{"formula": "Nb2Co3Cu", "sg": "#166", "case": "ε_biax = +1% in the (10-10) plane", "xc": "revTPSS", "electronic density of states near the Fermi level (within about 0.2 eV) [states/eV per atom]": 1.395}
{"formula": "LaCdPb", "sg": "#186", "xc": "LAK", "average volume per atom [Å^3/atom]": 31}
{"formula": "LiAlO2", "sg": "P63/mmc", "xc": "WC", "conduction-band effective mass [m_0]": 0.47}
{"formula": "FeCoCd", "sg": "#156", "xc": "PET-OMat-S (machine-learned potential)", "remark": "without LO-TO splitting", "maximum zone-center phonon frequency (no LO-TO splitting) [cm⁻¹]": 240}
{"formula": "PbCdSe2", "sg": "Pmc21", "xc": "SCAN0", "strong optical absorption onset E_onset at 10 μm⁻¹ [eV]": 3.522, "optical reflectivity at a wavelength of 589 nm [%]": 20.08, "real refractive index (589 nm)": 2.624, "Im(ñ) at 589 nm": 0.000, "real refractive index (193 nm)": 1.737, "Im(ñ) at 193 nm": 1.997}
{"formula": "Mo2Re2S3Te5", "sg": "#156", "case": "1 GPa", "xc": "r2SCAN", "magnetic moment per atom [μ_B/atom]": 0.1}
{"formula": "InCuTiCl6", "sg": "P312", "case": "+0.75% biaxial strain in the (0001) plane", "xc": "HSE06", "average volume per atom [Å^3/atom]": 28}
{"formula": "GeSb4S7", "sg": "P-3m1", "case": "-0.75% biaxial strain in the (0001) plane", "xc": "r2SCAN0", "calculated energy gap [eV]": 1.5}
{"formula": "Ba2MnNbO6", "sg": "#225", "xc": "PBEsol", "remark": "not the ground state", "magnetic moment per atom [μ_B/atom]": 0.4}
{"formula": "Au6NiBi", "sg": "#123", "case": "lattice fixed to that of Pd6NiBi", "xc": "PBEsol", "calculated energy gap [eV]": 0.0}
{"formula": "paramontroseite vanadium dioxide", "case": "ε_[001] = -2%, uniaxial", "xc": "HSE06", "highest spin magnetic moment among all atomic sites [μB]": 0.815}
{"formula": "scheelite-type KTcO4", "sg": "I41/a", "case": "+1.6% biaxial strain in the (001) plane", "xc": "PBEsol", "remark": "doubtful", "orientationally averaged effective hole mass (harmonic average) [m_0]": 5.396}
{"formula": "Zn4Si3GeO12", "sg": "#2", "case": "7.5 GPa", "xc": "HSE06", "cell parameter a [Å]": 4.815, "lattice parameter b [Å]": 4.916, "cell parameter along the c axis [Å]": 6.999, "ρ_calc [g cm⁻³]": 6.117, "average nearest-neighbor distance [Å]": 1.820, "shortest center-to-vertex distance in the O coordination polyhedron [Å]": 1.748}
{"formula": "Lu4GeAsSe2", "sg": "#10", "xc": "PET-OMat-S (machine-learned potential)", "VRH shear modulus G [GPa]": 47.91, "Young's modulus (Voigt–Reuss–Hill average) [GPa]": 118.7, "Voigt-Reuss-Hill Poisson ratio ν_VRH": 0.239, "longitudinal acoustic velocity (polycrystalline average) [km/s]": 3.939, "transverse wave speed cT in a polycrystalline solid [km/s]": 2.307, "Debye temperature ΘD from the average sound velocity [K]": 267.1}
{"formula": "MgHg5SeTe5", "sg": "P3m1", "xc": "PBEsol", "average volume per atom [Å^3/atom]": 33}
{"formula": "Ti2Cu7", "sg": "#69", "xc": "PBEsol", "E_form [eV atom⁻¹]": -0.1}